| Compound | Space group | Case | Method | Remark | Binding energy E_b of the defect pair (negative for attraction) [eV] |
|---|---|---|---|---|---|
| ZrRu17 | C2/m | middle pair | HSE06 | doubtful: it includes the strain energy of another functional's geometry | -0.174 |